First-principles data

formula & symmetry & method & result \\
\hline
tetragonal La$_2$CsBr$_4$Cl & P4/mbm, no. 127 & HSE06+D3 & calculated least direct gap 0.90 eV; density 5.00 g/cm³; energy above competing phases 59 meV/atom \\
K3P7S19 & P21 & hybrid DFT (HSE06) & calculated least direct gap 3.03 eV \\